Computed values

formula & space group & theory & remark & ΔE_f [eV/atom] \\
\hline
Rh₂FeNb₃ & P4/mmm, No. 123 & optB88-vdW & doubtful: it includes the strain energy of another functional's geometry & -0.3 \\
AgCuAu₂Sc₂ & I4/mmm, No. 139 & BEEF-vdW & - & -0.5 \\